DFT results

| Crystal | Symmetry | Theory | Result |
|---|---|---|---|
| Ca2CrF6 | P42/mnm | r2SCAN+U | calculated lowest direct bandgap 1.82 eV |
| monoclinic KNbOI4 | C2 | r2SCAN+rVV10 | calculated lowest direct bandgap 0.95 eV; calculated band gap including spin-orbit coupling 0.85 eV |
| Sr2NiPtO6 | C2/m | hybrid DFT (HSE06) | calculated lowest direct bandgap 0.68 eV |
| monoclinic LiEuGdTe3 | C2/m | hybrid DFT (HSE06) | calculated lowest direct bandgap 1.23 eV |
| cubic Si7C | P-43m | GW (G0W0@HSE06) | calculated lowest direct bandgap 0.85 eV; QP renormalization factor Z_VBM 0.78; QP weight at the CBM 0.79 |
| Na2ScCrS4 | P2/m | DFT (r2SCAN) | calculated lowest direct bandgap 1.92 eV |
| monoclinic PuH2Br6 | C2/c | hybrid DFT (HSE06) | calculated lowest direct bandgap 1.62 eV |
| cubic Rb3CrH6 | Fm-3m | DFT (r2SCAN) | calculated lowest direct bandgap 3.21 eV |